Computed values

1. Fr₂NaGaClF₅ (I4mm, No. 107): N12 (remark: doubtful: it includes the strain energy of another functional's geometry) excess enthalpy over a mechanical mixture of Fm-3m Fr₂NaGaF₆ and Fm-3m Fr₂NaGaCl₆ 41.63 meV per atom
2. Ga₃BP₄ (P-4m2, No. 115): GFN1-xTB (tight binding) volume per atom 19.8 Å³/atom
3. cubic cadmium peroxide (Pa-3, No. 205), -3.6% biaxial (110) strain at constant perpendicular cell length: HSE06 computed minimum direct band gap 3.371 eV, elastic strain energy 30.20 meV per atom, average of the two in-plane principal stresses (tension taken as positive) -11.62 GPa
4. HfSeTe (P3m1), +3% biaxial strain in the (0001) plane, other dimensions held: LDA (VWN) (remark: doubtful: the gap is so narrow that the bands may be crossed or inverted) computed E_gap 0.13 eV